DFT results

LiAgTeCl6 (P-31c) | r2SCAN+rVV10 shifted to the HSE06 gap | ordinary-ray index of refraction at a wavelength of 589 nm 2.38 | c-axis refractive index at 589 nm 2.39
YNiAg intermetallic (Cmcm) | r2SCAN meta-GGA | B0 88 GPa